DFT results

InGaZnO4 in the amorphous phase, In atom (bonded to 5 O; to 6 O without the defect; 2.48 Å from the defect) at an O vacancy holding one H (charge -1; as H on metal; the missing O was bonded to 1 In, 2 Ga and 1 Zn; nearest metals Zn at 1.8 Å, Ga at 2.2 Å, Ga at 2.4 Å, In at 2.5 Å and Ga at 2.9 Å) by r²SCAN (remark: not checked against measurements; a learned potential made the glass; it may ionize in a larger cell; metals trap two of the electrons, and in HSE06 such forms are almost never as stable as charge +1; includes a lasting rearrangement of the glass; without the cell's charged background, about 0.2 eV higher per unit of positive charge; with the core hole its sign may differ) -> initial-state In 1s binding-energy shift (relative to its element's mean in the defect-free film) 0.16 eV, initial-state In 1s binding-energy shift (relative to the same atom without the defect) 0.41 eV
amorphous In-Ga-Zn oxide (In:Ga:Zn = 5:1:3), In atom (bonded to 5 O; to 6 O without the defect; 2.33 Å from the defect) at an O vacancy (charge 0; the missing O was bonded to 3 In and 1 Ga; nearest metals In at 2.0 Å, In at 2.1 Å, In at 2.3 Å, Ga at 2.6 Å and In at 3.5 Å) by r²SCAN (remark: not checked against measurements; a learned potential made the glass; it may ionize in a larger cell; with the core hole its sign may differ) -> initial-state In 1s binding-energy shift (relative to its element's mean in the defect-free film) 0.38 eV, initial-state In 1s binding-energy shift (relative to the same atom without the defect) 0.15 eV
amorphous oxide of In and Zn in the atomic ratio 1:1, In atom (bonded to 6 O; 2.80 Å from the defect) at interstitial H (charge -1; as H on metal; nearest metals Zn at 1.6 Å, Zn at 1.8 Å, In at 2.6 Å, In at 2.8 Å and Zn at 3.2 Å) by r²SCAN (remark: not checked against measurements; a learned potential made the glass; usually not the lowest form at this charge; includes a lasting rearrangement of the glass; without the cell's charged background, about 0.2 eV higher per unit of positive charge; with the core hole its sign may differ) -> initial-state In 1s binding-energy shift (relative to its element's mean in the defect-free film) -0.51 eV, initial-state In 1s binding-energy shift (relative to the same atom without the defect) 0.12 eV
In-Ga-Zn oxide (amorphous, 3:1:2 metal atomic ratio), In atom (bonded to 5 O and 1 H; to 6 O without the defect; 2.20 Å from the defect) at an O vacancy holding one H (charge +1; as H on metal; the missing O was bonded to 3 In; nearest metals In at 2.0 Å, In at 2.0 Å, In at 2.2 Å, Ga at 3.5 Å and Zn at 3.7 Å) by r²SCAN (remark: not checked against measurements; a learned potential made the glass; without the cell's charged background, about 0.2 eV higher per unit of positive charge; with the core hole its sign may differ) -> initial-state In 1s binding-energy shift (relative to its element's mean in the defect-free film) 0.73 eV, initial-state In 1s binding-energy shift (relative to the same atom without the defect) 0.67 eV